{"compound": "rhombohedral CuCPS", "space_group": "#160", "system": "R3m order with 55% unlike pairs", "method": "PET-OMat-S (machine-learned potential)", "remark": "doubtful: it relaxed to a cell whose proportions differ from the given one's by over 8%", "energy measured from that of the R3m ordering with an unlike-pair fraction of 40% [meV/atom]": -52.33}
{"compound": "MgCd2ZnTe4", "space_group": "R3m", "system": "R3m order with 20% unlike pairs", "method": "GGA-PBEsol", "energy measured from that of the R3m ordering with an unlike-pair fraction of 40% [meV/atom]": 1.780}
{"compound": "monoclinic sodium bismuth sulfide (NaBiS2)", "space_group": "#8", "method": "GGA-PBEsol", "energy measured from that of the R3m ordering with an unlike-pair fraction of 40% [meV/atom]": 76.24}
{"compound": "rhombohedral MgHg2ZnTe4", "space_group": "#160", "system": "R3m order with 20% unlike pairs", "method": "r²SCAN", "energy measured from that of the R3m ordering with an unlike-pair fraction of 40% [meV/atom]": 1.207}
{"compound": "rhombohedral Ga2AlB2As5", "space_group": "#160", "system": "R3m order with 10% unlike pairs", "method": "GGA-PBEsol", "energy measured from that of the R3m ordering with an unlike-pair fraction of 40% [meV/atom]": 1.305}
{"compound": "Ge2SeTe", "space_group": "R3m", "system": "R3m order with 55% unlike pairs", "method": "MACE-MPA-0 (machine-learned potential)", "remark": "doubtful: it includes the strain energy of another functional's geometry", "energy measured from that of the R3m ordering with an unlike-pair fraction of 40% [meV/atom]": -12.77}
{"compound": "ZrTeFI", "space_group": "Pm", "method": "r2SCAN+D3(BJ)", "energy measured from that of the R3m ordering with an unlike-pair fraction of 40% [meV/atom]": 14.45}